DFT results

Ba7PtAg4 (space group Cm) was studied in r²SCAN, where its density of states at the Fermi level equals 0.67 per eV per atom.